Relaxed structures from a DFT study of B on Al's site at the Al core of the perfect 60° dislocation in AlAs (F-43m)

They can include metastable forms and reference structures, such as a clean host or a free molecule. Learned potentials proposed many of the starting structures, and made any amorphous part.

The defect in the dipole's cell (Al287As288B), relaxed in r2SCAN:
576
Lattice="18.933 -19.7561 -0.9002 22.6942 19.7561 0.4501 0 0 16.0645" pbc="T T T"
As 24.905 -0.426 -0.254
As 23.041 -3.703 -0.024
Al 18.34 -2.876 -0.032
Al 25.352 -2.861 -0.021
As 20.893 -6.991 0.145
Al 23.203 -6.166 0.114
As 16.098 -3.749 0.066
As 30.369 -3.449 0.11
As 20.652 -16.875 0.219
Al 23.03 -16.04 0.211
As 23.201 -13.57 0.232
Al 25.563 -12.777 0.24
As 25.623 -10.282 0.21
Al 20.945 -9.454 0.212
Al 27.965 -9.445 0.242
As 27.977 -6.923 0.168
Al 16.27 -6.193 0.219
Al 30.315 -6.005 0.219
Al 16.12 -16.057 0.275
As 16.284 -13.602 0.336
Al 18.59 -12.75 0.268
As 18.637 -10.291 0.267
Al 14.063 -9.496 0.395
As 14.011 -7.067 0.4
Al 11.629 -3.008 0.426
Al 32.883 -2.786 0.412
As 11.121 -0.629 0.351
As 11.775 -10.319 0.526
Al 9.463 -6.371 0.632
As 40.443 -0.437 0.63
Al 35.916 0.424 0.64
As 7.142 -7.053 0.743
As 33.536 -0.397 0.655
As 9.453 -3.988 0.756
As 36.508 2.839 0.79
Al 5.16 -2.841 0.895
Al 34.465 7.022 0.917
Al 32.134 3.903 0.99
As 32.146 6.311 1.035
As 5.729 -0.425 1.087
Al 8.175 0.339 1.084
Al 1.193 0.447 1.066
As 8.85 2.755 1.131
Al 29.844 10.292 1.125
Al 11.36 3.456 1.244
As 11.332 6.004 1.225
Al 27.582 7.095 1.206
As 13.677 9.444 1.232
As 27.541 9.516 1.219
As 29.94 2.932 1.347
As 25.339 6.175 1.32
Al 13.666 6.924 1.292
As 20.685 9.446 1.335
Al 16.022 10.269 1.306
Al 22.993 10.29 1.312
As 16.087 12.758 1.306
As 23.046 12.75 1.339
Al 25.352 13.613 1.301
As 16.261 2.84 1.423
Al 25.506 3.723 1.406
As 18.419 6.15 1.369
Al 20.729 6.981 1.368
Al 18.445 13.564 1.353
As 18.641 16.032 1.415
As 25.529 16.067 1.38
Al 21.017 16.881 1.424
As 14.425 -0.526 1.519
As 23.25 2.859 1.477
Al 18.573 3.682 1.456
Al 16.671 0.388 1.623
As 21.377 -0.44 1.703
As 28.537 -0.244 1.724
Al 23.643 0.418 1.687
As 19.53 -3.715 1.998
As 26.663 -3.603 2.022
Al 21.812 -2.879 1.954
Al 29.013 -2.689 2.035
As 24.424 -6.961 2.135
Al 19.712 -6.17 2.144
Al 26.752 -6.101 2.15
Al 14.925 -2.913 2.054
Al 19.537 -16.036 2.233
Al 22.053 -12.739 2.24
As 22.115 -10.268 2.221
Al 24.447 -9.445 2.208
As 17.429 -7.015 2.226
B 30.14 1.012 2.234
As 17.198 -16.906 2.273
As 19.721 -13.575 2.269
As 29.125 -10.331 2.266
Al 17.491 -9.465 2.278
As 31.485 -6.906 2.255
Al 15.177 -12.751 2.353
As 15.202 -10.31 2.387
Al 12.87 -6.261 2.424
Al 33.86 -6.141 2.406
As 12.746 -3.844 2.415
Al 32.242 0.717 2.431
As 34.006 -3.654 2.455
Al 36.438 -2.881 2.524
Al 10.635 -9.524 2.552
As 10.609 -7.123 2.614
Al 39.351 0.424 2.642
As 36.953 -0.446 2.653
Al 6.053 -6.211 2.774
Al 8.448 -3.102 2.802
Al 35.475 3.761 2.801
As 6.133 -3.777 2.879
As 33.202 2.968 2.926
As 35.576 6.191 2.899
As 9.012 -0.729 3.107
As 2.273 -0.409 3.066
Al 4.661 0.441 3.093
As 5.233 2.87 3.116
Al 7.672 3.625 3.137
Al 31.022 7.127 3.056
As 31.002 9.533 3.112
Al 28.811 3.995 3.226
As 7.786 6.118 3.154
As 28.719 6.391 3.216
Al 10.162 6.896 3.216
Al 12.512 10.32 3.221
Al 26.415 10.319 3.249
As 12.669 2.728 3.283
As 14.89 6.123 3.322
Al 24.187 7.007 3.327
As 17.197 9.441 3.323
As 24.132 9.459 3.313
Al 19.527 10.267 3.344
As 26.443 12.758 3.293
Al 13.138 0.263 3.428
As 26.672 2.877 3.406
Al 14.999 3.636 3.393
As 21.902 6.157 3.379
Al 17.221 6.962 3.365
As 19.592 12.736 3.358
Al 21.922 13.577 3.357
As 22.122 16.038 3.421
Al 24.461 16.916 3.402
As 19.785 2.858 3.487
Al 22.067 3.699 3.465
Al 27.058 0.409 3.598
As 17.902 -0.44 3.676
As 24.815 -0.441 3.736
Al 20.176 0.411 3.68
As 23.038 -3.709 3.991
Al 18.343 -2.873 3.984
Al 25.346 -2.861 3.988
Al 23.202 -6.169 4.128
As 16.101 -3.744 4.082
As 30.351 -3.461 4.114
As 20.648 -16.877 4.232
Al 23.028 -16.04 4.225
As 23.2 -13.57 4.247
As 25.621 -10.281 4.225
Al 20.944 -9.455 4.227
As 20.892 -6.992 4.159
As 27.973 -6.921 4.181
Al 16.277 -6.186 4.235
Al 30.31 -6.016 4.231
Al 16.115 -16.05 4.288
As 16.279 -13.596 4.35
Al 25.562 -12.776 4.254
Al 18.588 -12.748 4.282
As 18.636 -10.29 4.281
Al 27.963 -9.445 4.255
Al 29.888 1.138 4.338
Al 14.078 -9.479 4.41
As 14.018 -7.054 4.416
Al 11.629 -3.008 4.442
Al 32.827 -2.779 4.446
As 11.121 -0.629 4.366
As 11.79 -10.287 4.539
As 33.27 -0.296 4.542
Al 9.465 -6.371 4.648
As 40.434 -0.439 4.635
Al 35.833 0.47 4.619
As 7.144 -7.053 4.761
As 9.454 -3.988 4.773
As 36.486 2.862 4.803
Al 5.162 -2.841 4.911
Al 32.207 3.984 4.907
Al 34.497 7.062 4.922
As 32.184 6.376 5.037
As 5.734 -0.427 5.102
Al 8.178 0.339 5.1
Al 1.19 0.446 5.077
As 8.852 2.755 5.148
Al 29.846 10.291 5.144
As 11.333 6.005 5.242
As 13.677 9.446 5.25
As 29.947 3.307 5.27
Al 11.362 3.456 5.261
As 25.335 6.182 5.333
Al 13.667 6.925 5.309
Al 27.576 7.108 5.251
As 27.54 9.527 5.255
Al 16.023 10.27 5.322
Al 22.995 10.287 5.329
As 16.088 12.76 5.318
Al 25.354 13.611 5.316
As 16.261 2.84 5.439
Al 25.489 3.732 5.378
As 18.42 6.149 5.385
Al 20.73 6.98 5.382
As 20.687 9.445 5.351
As 23.049 12.747 5.355
Al 18.447 13.563 5.368
As 18.641 16.032 5.425
As 25.533 16.065 5.394
Al 21.018 16.878 5.437
As 14.424 -0.526 5.535
As 23.24 2.861 5.487
Al 18.572 3.682 5.472
Al 16.671 0.388 5.639
As 21.384 -0.436 5.728
As 28.45 -0.301 5.672
Al 23.651 0.425 5.72
As 19.534 -3.711 6.014
As 26.646 -3.63 6.037
Al 21.815 -2.875 5.97
Al 28.988 -2.733 6.033
Al 14.925 -2.913 6.07
Al 19.534 -16.036 6.245
As 22.112 -10.271 6.237
Al 24.443 -9.451 6.225
As 17.433 -7.009 6.242
As 24.416 -6.969 6.151
Al 19.716 -6.166 6.16
Al 26.744 -6.12 6.169
As 17.192 -16.904 6.283
As 19.718 -13.575 6.283
Al 22.051 -12.741 6.255
As 29.125 -10.329 6.28
Al 17.498 -9.458 6.296
As 31.482 -6.899 6.272
Al 15.194 -12.735 6.374
As 15.21 -10.298 6.405
Al 12.869 -6.262 6.441
Al 33.859 -6.137 6.412
As 12.746 -3.844 6.432
As 34.01 -3.641 6.45
Al 36.442 -2.871 6.53
Al 10.635 -9.528 6.571
As 10.608 -7.126 6.632
As 36.907 -0.424 6.625
Al 39.332 0.429 6.633
Al 33.031 0.777 6.685
Al 6.054 -6.21 6.792
Al 8.449 -3.101 6.819
Al 35.52 3.807 6.836
As 6.134 -3.776 6.896
As 35.588 6.228 6.919
As 33.189 3.138 6.955
As 9.013 -0.729 7.124
As 2.277 -0.412 7.074
Al 4.662 0.44 7.106
As 5.233 2.87 7.13
Al 31.028 7.112 7.074
As 31.002 9.52 7.13
Al 7.672 3.625 7.152
As 7.786 6.118 7.168
As 28.733 6.343 7.249
Al 10.162 6.897 7.231
Al 12.511 10.324 7.238
As 12.67 2.728 7.3
Al 28.763 3.935 7.278
As 14.891 6.123 7.339
Al 24.183 7.005 7.346
As 17.199 9.441 7.337
As 24.132 9.458 7.332
Al 26.41 10.333 7.274
As 26.441 12.767 7.315
Al 13.139 0.263 7.445
As 26.61 2.918 7.412
Al 15 3.636 7.41
As 21.898 6.159 7.397
Al 17.223 6.961 7.381
Al 19.529 10.264 7.36
As 19.595 12.733 7.372
Al 21.926 13.575 7.372
As 22.125 16.036 7.433
Al 24.464 16.911 7.418
As 19.784 2.857 7.503
Al 22.065 3.703 7.479
Al 27.165 0.529 7.625
As 17.898 -0.442 7.692
As 24.917 -0.41 7.736
Al 20.17 0.41 7.696
As 23.047 -3.695 8.007
Al 18.343 -2.874 7.999
Al 25.356 -2.851 8.004
Al 23.206 -6.162 8.145
As 16.1 -3.745 8.098
As 30.34 -3.44 8.142
As 20.648 -16.875 8.243
Al 23.028 -16.04 8.239
As 25.621 -10.284 8.241
Al 20.947 -9.451 8.244
As 20.896 -6.987 8.176
As 27.973 -6.927 8.198
Al 16.125 -16.048 8.308
As 23.199 -13.571 8.262
Al 25.562 -12.778 8.27
Al 18.593 -12.746 8.3
As 18.64 -10.287 8.299
Al 27.965 -9.449 8.271
Al 16.275 -6.188 8.251
Al 30.307 -6.006 8.251
As 16.286 -13.594 8.369
Al 14.074 -9.483 8.428
As 14.016 -7.057 8.433
Al 32.849 -2.796 8.448
As 11.123 -0.629 8.384
Al 11.63 -3.008 8.46
As 11.785 -10.296 8.559
As 40.436 -0.435 8.623
Al 9.465 -6.371 8.666
As 33.453 -0.357 8.731
Al 35.927 0.452 8.687
As 7.145 -7.055 8.778
As 9.454 -3.988 8.79
As 36.499 2.863 8.828
Al 5.161 -2.842 8.928
Al 34.491 7.051 8.954
As 5.731 -0.427 9.118
Al 8.176 0.338 9.117
Al 1.191 0.448 9.079
Al 32.169 3.96 9.056
As 32.173 6.356 9.062
As 8.851 2.755 9.164
As 29.925 3.13 9.226
Al 29.848 10.29 9.16
Al 11.361 3.456 9.277
As 11.333 6.005 9.257
Al 13.667 6.925 9.325
Al 27.577 7.111 9.263
As 13.677 9.447 9.265
As 27.541 9.528 9.269
Al 16.022 10.272 9.333
Al 22.996 10.287 9.348
As 16.087 12.764 9.326
Al 25.355 13.609 9.342
Al 25.468 3.741 9.425
As 18.421 6.148 9.402
As 25.334 6.189 9.355
Al 20.731 6.98 9.403
As 20.688 9.444 9.37
As 23.049 12.747 9.373
Al 18.447 13.566 9.376
As 18.644 16.036 9.428
As 25.532 16.063 9.415
Al 21.022 16.881 9.446
As 16.263 2.839 9.456
As 23.23 2.857 9.503
Al 18.575 3.681 9.49
As 14.426 -0.526 9.553
As 21.394 -0.437 9.732
As 28.283 -0.374 9.727
Al 16.674 0.387 9.658
Al 23.665 0.42 9.704
As 19.533 -3.711 10.029
Al 21.815 -2.876 9.986
As 26.633 -3.657 10.057
Al 14.925 -2.914 10.087
Al 28.975 -2.771 10.1
Al 24.441 -9.458 10.241
As 24.409 -6.979 10.168
Al 19.715 -6.167 10.176
Al 26.736 -6.139 10.186
Al 30.213 0.939 10.171
As 17.204 -16.903 10.302
Al 19.541 -16.035 10.261
As 19.721 -13.575 10.301
Al 22.052 -12.743 10.272
As 22.11 -10.274 10.254
As 29.125 -10.331 10.297
Al 17.497 -9.459 10.313
As 17.432 -7.01 10.259
As 31.483 -6.899 10.287
Al 15.193 -12.736 10.394
As 15.209 -10.299 10.422
Al 33.862 -6.145 10.428
As 12.746 -3.845 10.449
Al 12.869 -6.263 10.458
As 34.023 -3.658 10.46
Al 36.46 -2.879 10.544
Al 10.634 -9.529 10.59
As 10.608 -7.127 10.649
Al 39.386 0.424 10.649
As 37.009 -0.45 10.655
Al 6.053 -6.214 10.81
Al 8.447 -3.104 10.836
As 6.132 -3.78 10.913
Al 32.638 0.724 10.85
Al 35.524 3.794 10.87
As 35.593 6.217 10.941
As 33.235 3.075 11.009
As 9.011 -0.731 11.141
As 2.268 -0.405 11.087
Al 4.657 0.442 11.12
As 5.231 2.871 11.145
Al 31.031 7.113 11.1
As 31.001 9.52 11.148
Al 7.671 3.625 11.168
Al 28.776 3.939 11.24
As 7.785 6.117 11.184
Al 10.162 6.896 11.247
As 12.669 2.727 11.316
As 28.735 6.341 11.253
Al 12.511 10.323 11.253
Al 26.419 10.31 11.303
As 26.444 12.751 11.337
As 26.62 2.9 11.429
Al 15 3.636 11.426
As 14.89 6.123 11.354
As 21.904 6.155 11.416
Al 17.221 6.962 11.396
Al 24.187 7.007 11.371
As 17.196 9.442 11.35
As 24.132 9.459 11.353
Al 19.526 10.268 11.374
As 19.591 12.739 11.385
Al 21.921 13.579 11.387
As 22.121 16.041 11.448
Al 24.46 16.919 11.432
Al 13.136 0.261 11.46
As 19.787 2.856 11.523
Al 22.069 3.697 11.506
As 17.911 -0.44 11.709
Al 20.189 0.409 11.713
Al 27.05 0.476 11.697
As 24.828 -0.442 11.769
As 23.034 -3.71 12.024
Al 18.344 -2.874 12.016
Al 25.344 -2.873 12.025
As 16.101 -3.745 12.114
As 20.89 -6.993 12.193
As 27.978 -6.928 12.215
Al 23.199 -6.173 12.162
As 30.366 -3.439 12.171
As 20.651 -16.875 12.262
Al 16.131 -16.052 12.329
Al 23.029 -16.04 12.256
As 23.201 -13.571 12.279
Al 25.563 -12.778 12.287
Al 18.592 -12.748 12.318
As 18.637 -10.29 12.316
As 25.622 -10.284 12.258
Al 20.944 -9.456 12.261
Al 27.966 -9.449 12.289
Al 16.274 -6.189 12.268
Al 30.315 -6.006 12.271
As 16.287 -13.598 12.387
Al 14.072 -9.486 12.445
As 14.015 -7.06 12.449
As 11.12 -0.631 12.4
Al 11.627 -3.01 12.475
Al 32.903 -2.786 12.475
As 11.783 -10.302 12.576
Al 9.463 -6.376 12.683
As 33.635 -0.403 12.723
As 40.449 -0.436 12.659
Al 35.992 0.427 12.692
As 7.142 -7.062 12.795
As 9.452 -3.992 12.807
Al 5.158 -2.84 12.943
As 36.521 2.85 12.851
Al 32.174 3.946 13.05
Al 34.485 7.043 12.971
As 5.726 -0.424 13.133
Al 8.173 0.339 13.132
Al 1.197 0.448 13.105
As 32.169 6.347 13.084
As 8.849 2.755 13.18
As 29.911 3.134 13.216
Al 29.845 10.281 13.18
Al 11.36 3.456 13.293
As 11.332 6.005 13.274
Al 13.666 6.924 13.341
Al 27.603 7.047 13.31
As 13.676 9.446 13.28
As 27.552 9.479 13.296
Al 16.022 10.269 13.35
As 16.088 12.757 13.343
Al 25.492 3.733 13.447
As 18.419 6.149 13.417
As 25.34 6.178 13.376
Al 20.729 6.981 13.417
As 20.684 9.447 13.384
Al 22.991 10.29 13.364
As 23.044 12.751 13.388
Al 18.446 13.564 13.396
Al 25.349 13.617 13.35
As 25.527 16.071 13.428
As 16.262 2.839 13.472
As 23.246 2.854 13.528
Al 18.574 3.681 13.507
As 18.646 16.032 13.452
Al 21.022 16.883 13.465
As 14.425 -0.528 13.566
As 28.276 -0.384 13.735
Al 16.672 0.386 13.669
As 21.395 -0.437 13.767
Al 23.668 0.418 13.763
Al 30.295 0.864 13.904
As 19.532 -3.713 14.047
Al 21.813 -2.879 14.006
As 26.631 -3.663 14.074
Al 14.923 -2.916 14.103
Al 28.974 -2.772 14.11
As 24.409 -6.981 14.185
Al 19.713 -6.169 14.194
Al 26.736 -6.141 14.201
As 17.211 -16.907 14.323
Al 19.543 -16.036 14.281
As 19.722 -13.577 14.318
Al 22.052 -12.743 14.289
As 22.11 -10.275 14.27
As 29.125 -10.331 14.315
Al 17.493 -9.463 14.329
Al 24.44 -9.459 14.257
As 17.431 -7.013 14.275
As 31.485 -6.904 14.306
Al 15.184 -12.745 14.408
As 15.205 -10.306 14.438
Al 33.866 -6.155 14.449
Al 12.865 -6.267 14.474
As 12.744 -3.848 14.464
As 34.036 -3.678 14.49
Al 10.628 -9.538 14.605
Al 36.461 -2.876 14.567
As 10.605 -7.135 14.665
As 37.014 -0.451 14.702
Al 39.384 0.42 14.686
Al 32.655 0.657 14.737
Al 6.052 -6.21 14.822
As 6.131 -3.776 14.927
Al 8.446 -3.102 14.851
Al 35.493 3.774 14.875
As 33.207 3.033 15.014
As 35.584 6.201 14.956
As 2.269 -0.406 15.113
Al 4.657 0.442 15.141
Al 31.022 7.097 15.118
As 9.011 -0.729 15.155
As 5.231 2.871 15.163
Al 7.671 3.625 15.185
As 7.785 6.118 15.202
As 30.995 9.507 15.166
As 12.669 2.727 15.332
As 28.765 6.226 15.301
Al 10.161 6.896 15.264
Al 12.511 10.321 15.27
Al 26.411 10.327 15.296
As 26.44 12.763 15.341
Al 14.999 3.636 15.441
Al 28.85 3.784 15.366
As 14.89 6.123 15.37
As 21.899 6.157 15.429
Al 17.221 6.963 15.412
Al 24.184 7.002 15.385
As 17.195 9.443 15.369
As 24.13 9.457 15.363
Al 19.525 10.269 15.392
As 19.59 12.738 15.405
Al 21.92 13.581 15.404
Al 13.138 0.262 15.475
As 19.788 2.857 15.538
As 26.635 2.883 15.457
Al 22.072 3.699 15.521
As 22.118 16.043 15.469
Al 24.458 16.918 15.451
As 17.896 -0.444 15.722
Al 20.167 0.408 15.727
Al 27.161 0.483 15.772
